First-principles data

formula; symmetry; case; functional; result
Ti₄Bi₂O₁₁; P1̄, triclinic; S on the O site (site 5 of 6), 1 out of 22; HSE; "lattice constant a 14.85 Å; lattice parameter b 3.879 Å; c lattice constant 10.26 Å; mean distance between the dopant and its 3 nearest neighbours 2.352 Å; volume change per atom 5.337 %"
AlSc₂Y; P4/mmm, tetragonal; -; r²SCAN; "lattice constant a 4.544 Å; c lattice constant 4.570 Å"